First-principles data

[DFT-r2SCAN] HfTi3O8 (space group Pmmm), +1.6% uniaxial strain along [010]: energy relative to the unstrained structure = 3.276 meV/atom, stress along the uniaxial loading direction (positive for tension) = 6.265 GPa
[SevenNet-l3i5 (machine-learned potential)] Co2SiO4 (space group Fd-3m), +3% biaxial strain in the (001) plane, other dimensions held: energy relative to the unstrained structure = 18.23 meV/atom, mean biaxial stress (tension positive) = 9.112 GPa
[DFT-PBEsol] La2LuAlO6 (space group C2/m), -3.6% uniaxial strain along [010], other dimensions held: energy relative to the unstrained structure = 15.97 meV/atom, stress along the uniaxial loading direction (positive for tension) = -11.30 GPa
[DFT-PBE] SrPbTi2O6 (space group P4/mmm), -0.5% biaxial strain in the (001) plane: energy relative to the unstrained structure = 0.769 meV/atom, mean biaxial stress (tension positive) = -1.684 GPa
[PET-OMat-S (machine-learned potential)] ordered Nb0.75Ta0.25O2 (space group C222), -2% biaxial strain in the (100) plane: energy relative to the unstrained structure = 6.168 meV/atom, mean biaxial stress (tension positive) = -4.148 GPa
[DFT-PBE] HfZr2NbO8 (space group P-4m2), +1.5% biaxial strain in the (001) plane: energy relative to the unstrained structure = 8.106 meV/atom, mean biaxial stress (tension positive) = 7.862 GPa
[DFT-PBEsol] Ba2TiSnO6 (space group P4/mmm), +1% biaxial strain in the (110) plane: energy relative to the unstrained structure = 2.390 meV/atom, mean biaxial stress (tension positive) = 3.122 GPa
[DFT-PBE] ZnAl2Se4 (space group I-4), -3% uniaxial strain along [001], other dimensions held: energy relative to the unstrained structure = 4.315 meV/atom, stress along the uniaxial loading direction (positive for tension) = -1.873 GPa
[MACE-MPA-0 (machine-learned potential)] ordered HgSe0.8Te0.2 (space group I-4m2), -1% uniaxial strain along [001]: energy relative to the unstrained structure = 0.183 meV/atom, stress along the uniaxial loading direction (positive for tension) = -0.179 GPa
[PET-OMAD-S (machine-learned potential)] BiRuO3 (space group R3c), -3.6% biaxial strain in the (0001) plane, other dimensions held: energy relative to the unstrained structure = 53.32 meV/atom, mean biaxial stress (tension positive) = -21.98 GPa
[revPBE+D3(BJ)] BaMg2Bi2 (space group P-3m1), +2.4% uniaxial strain along [0001]: energy relative to the unstrained structure = 3.947 meV/atom, stress along the uniaxial loading direction (positive for tension) = 1.671 GPa
[rev-vdW-DF2] Sn4SSe2Te (space group Pmmm), +4.5% shear strain between [001] and [010]: energy relative to the unstrained structure = 2.290 meV/atom, shearing stress (τ) = 0.507 GPa
[PET-OMat-S (machine-learned potential)] NiFe (space group C2/m), +0.8% uniaxial strain along [001]: energy relative to the unstrained structure = 0.482 meV/atom, stress along the uniaxial loading direction (positive for tension) = 1.761 GPa
[DFT-PBEsol] Dion–Jacobson layered perovskite CsLaNb2O7, +0.75% uniaxial strain along [001]: energy relative to the unstrained structure = 0.137 meV/atom, stress along the uniaxial loading direction (positive for tension) = 0.547 GPa
[optB88-vdW] Ge2ZrTiO6 (space group R3m), +2.4% uniaxial strain along [0001], other dimensions held: energy relative to the unstrained structure = 3.211 meV/atom, stress along the uniaxial loading direction (positive for tension) = 3.116 GPa
[rigid-ion Morse (force field)] ordered Ge0.5Si0.5O2 (space group Cmmm), -1% biaxial strain in the (100) plane: energy relative to the unstrained structure = 3.229 meV/atom, mean biaxial stress (tension positive) = -5.929 GPa